DFT results

crystal & case & method & remark & ΔE_ads per NH3 vs. the bare slab (exothermic if negative) [eV] \\
\hline
freestanding HfO2 membrane with (010) faces and 6 cation layers, derived from the polar oIII polymorph (Pca2_1) & c as the polar axis, uptake of 1 NH3 per surface in a 26 Å² cell & r2SCAN on r2SCAN+rVV10 geometries & not checked against measurements; the bare film is only metastable & -1.595 \\
freestanding ZrO2 membrane with (010) faces and 6 cation layers, derived from the polar oIII polymorph (Pca2_1) & c as the polar axis, uptake of 1 NH3 per surface in a 27 Å² cell & LDA on r2SCAN+rVV10 geometries & not checked against measurements; the bare film is only metastable & -1.786 \\